Compound & Case & Method & Remark & Result \\
\hline
wet-chemical oxidation by aqueous HO$_2$⁻ of the Ge-H bond in GeF$_3$-H & with 3 extra water molecules treated explicitly, 1 mol L⁻¹ etchant, oxidation via a multistep mechanism & ωB97M-V/SMD//B3LYP-D4 & this method missed its lab check; the change with temperature is unreliable; probably too high, as this functional overestimates saddles with a long O-O bond; ωB97M-V's barriers for Ge and SiGe are far above those from measured etch rates & ΔG‡ at 80 °C (maximum rise in G from the reactants or any prior on- or off-path minimum) 114.3 kJ mol⁻¹; log10(k$_{Eyring}$/s⁻¹) per bond at 80 °C with 1 mol/L etchant -4.0 \\
hydrogen interstitial defect in amorphous In-Ga-Zn oxide of metal composition In:Ga:Zn = 10:1:1 & charge state -1, H bonded to Zn (1.78 Å) and In (1.92 Å), closest O 2.50 Å away from H & r²SCAN & a learned potential made the glass; this method's wavenumbers just missed their lab check & largest harmonic wavenumber of the hydrogen vibrations 1257 1/cm; Bader charge of H -0.45 e \\